Calculated properties

aqueous [Ce(C9H6NO)(H2O)6]²⁺ ion, square antiprismatic, doublet, ligand bound by 1 phenolic O and 1 ring N; ligand, in any protonation state: 8-hydroxyquinolinate / ωB97M-V/SMD//B3LYP-D4 with no outer waters / intrinsic atomic orbital charge on Ce 1.47 e / intrinsic atomic orbital charge on the 8-hydroxyquinolinate ligand -0.43 e / mean intrinsic atomic orbital charge per water ligand 0.16 e / intrinsic atomic orbital charge on the most positive H 0.429 e / spin population on Ce 1.01